Computed values

## CaFe2Al3 (P4/mmm)
GGA-PBEsol results
remark: doubtful: it relaxed to a cell whose proportions differ from the given one's by over 8%
bulk elastic modulus: 104 GPa